Task: estimate the LAK on r2SCAN geometries result for an O atom (bonded to 3 In and 1 Zn; 2.81 Å from the defect) at interstitial H (charge +1; as a hydroxyl; nearest metals Zn at 2.3 Å, In at 2.6 Å, In at 2.6 Å, Zn at 2.6 Å and In at 3.0 Å) in amorphous In-Ga-Zn oxide (In:Ga:Zn = 4:2:3) (remark: such values missed their lab check; a learned potential made the glass; the structure isn't a minimum in HSE06; includes a lasting rearrangement of the glass).
Answer: electric quadrupole coupling constant C_Q of the O-17 nucleus 2.09 MHz

Task: estimate the PBEsol ΔSCF on r2SCAN+rVV10 geometries result for an F atom (bonded to 3 Rh of the surface; one of 2 alike) of reacted ClF3 (split into Cl (on Rh) and 3 × F (on Rh)) on clean Rh(111) (at a coverage of 1.01/nm²) (remark: its lab check passed, but had no case like this; other products may be lower).
Answer: F 1s binding energy (referenced to the Fermi level, calibrated to one measured line) 682.79 eV

Task: estimate the rev-vdW-DF2 result for SiMe3(OH) adsorbed on Ru(0001), with a quarter layer of O in hcp hollows (2×2) (molecular adsorbate, areal density 0.99 nm⁻²).
Answer: minimum O-Ru distance between adsorbate O and surface Ru 2.23 Å

Task: estimate the LAK on r2SCAN geometries result for a Zn atom (bonded to 4 O; 3.39 Å from the defect) at interstitial H (charge -1; as a hydroxyl; nearest metals Ga at 2.7 Å, In at 2.8 Å, In at 2.8 Å, Zn at 2.9 Å and In at 2.9 Å) in a-InGaZnO₄ (remark: such values missed their lab check; a learned potential made the glass; it may ionize in a larger cell; metals trap two of the electrons, and in HSE06 such forms are almost never as stable as charge +1).
Answer: ⁶⁷Zn quadrupolar coupling constant C_Q 17.3 MHz

Task: estimate the r2SCAN+rVV10 result for the reaction Al(hfac)* + F* + Hhfac(g) → Al(hfac)2* + HF(g) at a top Al atom (originally bonded to 5 F) on α-AlF3(01-12) at its fivefold site (1.92 nm² cell) (remark: not checked against measurements; a state may be metastable).
Answer: ΔE_rxn for the ligand-uptake step 0.89 eV

Q: What does r2SCAN+rVV10 give for one indium atom on free-standing monolayer 1H-MoSe₂ with a vacancy of one molybdenum and three of its selenium neighbours (cut from the upper face) (at the site where it settles coming from above, 77 atoms per repeat unit of the sheet)?
A: The HOMO energy referenced to vacuum at the atom-bearing face is -5.11 eV and the lowest unoccupied level relative to vacuum on the atom side is -4.55 eV.

Task: estimate the r2SCAN+rVV10 result for polar orthorhombic (Pca21) ZrO2 with In on 6.25% of the cation sites and compensating vacancies on 1.56% of the O sites ((001) film at -2% biaxial strain, one quasi-random Zr30In2O63 cell) (remark: not checked against measurements).
Answer: mean static dielectric constant at fixed strain 23.2, ε⊥ (static, normal to the film plane, fixed strain) 26.5, mean optical dielectric constant 5.00, static dielectric constant along the long a axis at fixed strain 19.6, clamped static relative permittivity along b 23.4 and ε33^S (static, polar axis c) 26.5

Q: What does BEEF-vdW on rescaled rev-vdW-DF2 geometries give for Ga in place of one W atom 5.1 Å below the Si-terminated tetragonal WSi2(112) surface (remark: the same calculation in rev-vdW-DF2 missed its lab check on pure metals)?
A: The Ga-on-W defect formation energy E_f (chemical potentials: gas-phase GaH₃ − 3/2 H₂ for Ga, elemental solid for W) is 1.93 eV.

Task: estimate the transition-state theory on optB88-vdW//r2SCAN+rVV10 result for the reaction MoCl5 → MoCl4* + Cl* at a full inhibitor layer of acetic acid (bound by AcOH + OH* → C2H3O2* + H2O; 3.8 per nm²) on model Ru native oxide: disordered RuO₂ overlayer on Ru(0001), 3.8 OH per nm² (in-plane cell area 1.57 nm², pressure of the gas 10 Pa) (remark: not checked against measurements; its electronic state is in doubt; one patch of a glass that a learned potential made; other bonds change too; with estimated vibrations).
Answer: base-10 logarithm of the unimolecular rate constant from the adsorbed state in s⁻¹ at 400 °C 11.7, log10 of the back-reaction rate constant in s⁻¹ at 400 °C 8.5 and lg(rf / s⁻¹) per site, reverse reaction excluded, T = 400 °C 4.1

Q: What does PBEsol ΔSCF on r2SCAN+rVV10 geometries give for a B atom (in BCl2; bonded to 2 Cl, and to 2 O of the surface) of reacted BCl3 (split into BCl2 (on Hf and O) and Cl (on Hf)) on clean monoclinic HfO₂(001) slab (at a coverage of 0.95/nm²) (remark: not checked against measurements; the surface is metastable, as it has a lower form; other products may be lower)?
A: The B 1s CLS relative to B coordinated to 3 Cl in an isolated BCl₃ molecule is -1.58 eV.

Task: estimate the RPBE//r2SCAN+rVV10 result for the reaction O-H* + O-Si(SiCl3)Cl2* → (O)2Si(SiCl3)Cl* + HCl (later ligand exchange; following O-H* + Si2Cl6 → O-Si(SiCl3)Cl2* + HCl; the grafted Si is bonded to one O of the surface; SiCl3 = trichlorosilyl) on amorphous SiO₂ surface bearing 4.1 OH groups per nm² (A = 1.45 nm² per surface cell) (remark: r2SCAN+rVV10 missed its lab check on barriers; may be largely strain; one patch of a glass that a learned potential made).
Answer: Ea 1.63 eV and activation energy of the reverse reaction starting from the adsorbed products 1.31 eV

Task: estimate the RPBE//r2SCAN+rVV10 result for the removal of one surface atom as TiCl4(g) on initially clean rutile TiO₂(110) with 2.6 O atoms per nm² each replaced by 2 Cl atoms (surface area of 1.15 nm² per cell) (remark: not checked against measurements; a rebuilt layer, which a real surface needn't reach; an upper bound; sensitive to the slab's thickness).
Answer: ΔE_rem (minimum over sites found, any ligands supplied by the surface) 0.79 eV

Q: What does scalar-relativistic CCSD(T) give for an isolated pair of neutral Tl atoms (lowest electronic state found, head-on collision, by centre-of-mass energy) (remark: not checked against measurements; lacks spin-orbit coupling, which matters here)?
A: The r_min(E = 1 eV) is 2.247 Å, the r_min(E = 3 eV) is 2.097 Å, the r_min(E = 10 eV) is 1.864 Å, the r_min(E = 30 eV) is 1.618 Å and the r_min(E = 100 eV) is 1.338 Å.

Task: estimate the r2SCAN-D4//PBE0-D3(BJ) result for gaseous NbF5 (10 Pa in 100 Pa of N2) (remark: not checked against measurements).
Answer: log10 of the fraction of formula units in monomeric form at equilibrium at 100 °C -0.1, log10 of the fraction of formula units in monomeric form at equilibrium at 200 °C 0.0, log10 of the fraction of formula units in monomeric form at equilibrium at 300 °C 0.0 and log10 of the fraction of formula units in monomeric form at equilibrium at 400 °C 0.0

Q: What does r2SCAN+rVV10 give for a surface Ni atom (bonded to 6 Al and 4 Ni, and to Al of the adsorbate; 0.2 Å below the adsorbate-free surface's top heavy atom) beside intact adsorbed AlMe2Cl on clean NiAl(110) surface (at a coverage of 1.08/nm²)?
A: The length of the shortest nickel–aluminum bond is 2.39 Å, the largest bonded Ni–Al distance is 2.52 Å, the shortest Ni-Ni bond distance is 2.78 Å, the length of the longest nickel–nickel bond is 2.93 Å and the Ni–Al bond length to the adsorbate is 2.49 Å.

Q: What does B3LYP-D4/C-PCM give for the fourth transition state in the aqueous cleavage of the Si-N bond of Si(NH2)3-N(SiH3)2 (a cluster model of silicon nitride) by NH2OH (by its O) (3 further explicit waters, etchant at 1 mol/L, associative path; at this point: Si-N breaks)?
A: The interatomic distance r(Si-N) for the bond to the departing group is 2.804 Å and the imaginary-mode frequency νi (magnitude) is 92 cm^-1.

Q: What does DFT (PBEsol) give for tetragonal (P42/nmc) HfO₂:Ba with Ba at a cation-site fraction of 3.12% and compensating V_O at an O-site fraction of 1.56% (epitaxial constraint: polar phase (001), biaxial strain 0%, orientation of lowest energy for this phase, 1 SQS, Hf₃₁BaO₆₃) (remark: not checked against measurements; the tetragonal cell is distorted, and is tetragonal only on average)?
A: The mean optical dielectric constant is 5.11.

Task: estimate the optB86b-vdW on r2SCAN geometries result for vacancy-assisted Al migration in niobium(IV) carbide [Fm3̄m] (substituting for Nb, as a complex with a vacant Nb site) (remark: not checked against measurements).
Answer: solute–vacancy binding energy (positive = attractive) -0.06 eV

Task: estimate the B3LYP-D4/C-PCM result for the aqueous cleavage of the Si-O bond of SiF3-OB(OH)2 (a cluster model of borosilicate glass) by H3PO4 (3 further explicit waters, etchant at 1 mol/L, associative path) (remark: this method missed its lab check; rough, as its top isn't a saddle).
Answer: Gibbs free energy increase at 25 °C between the two points that define the ωB97M-V barrier 14.9 kJ/mol

Q: What does DFT (PBEsol) give for Si on Zr's site paired with one Zr vacancy in ZrSi [Cmcm] (remark: not checked against measurements)?
A: The binding energy Eb (Zr vacancy and Si on Zr's site, positive if bound) is 0.18 eV.

Task: estimate the RPBE-D3//r2SCAN+rVV10 result for MoCl₅ adsorbed on the chlorine-terminated Si₀.₅Ge₀.₅(100) surface with a (2×1) dimer reconstruction and a single Cl on each dimer atom (molecular adsorbate, areal density 0.82 nm⁻²) (remark: not checked against measurements; one random arrangement of the alloy).
Answer: adsorption energy (negative if bound) -0.32 eV

Q: What does hybrid DFT (HSE06) give for amorphous indium gallium zinc oxide (In:Ga:Zn = 2:3:1 in atomic ratio) with interstitial hydrogen (site average, EF at the conduction-band edge, referenced to ½H₂) (remark: a learned potential made the glass; not checked against measurements; some of its traps are shallow in r2SCAN, and may ionise in a larger cell)?
A: The formation energy in charge state -1 is 0.61 eV.

Task: estimate the r2SCAN+rVV10 result for the reaction O-H* + SiMe3(NMe2) → O-SiMe3* + HNMe2 (first ligand exchange) on hydroxylated monoclinic ZrO₂(001) with 7.5 bridging OH/nm² (A = 1.07 nm² per surface cell).
Answer: new Si-O bond length in the product 1.66 Å

Task: estimate the scalar-relativistic r2SCAN result for a free pair of neutral argon and vanadium atoms (projectile: Ar, target: V at rest, energy: lab frame, scattering: classical, potential: repulsive part, state: lowest found) (remark: not checked against measurements).
Answer: nuclear stopping cross section at 178 eV 296 eV Å², nuclear stopping cross section at 535 eV 506 eV Å², nuclear stopping cross section at 1784 eV 828 eV Å² and nuclear stopping cross section at 5353 eV 1130 eV Å²